DFT results

With r²SCAN+rVV10, we obtain for Tl2SnSb2S6 in P-3 a bulk modulus of 36 GPa.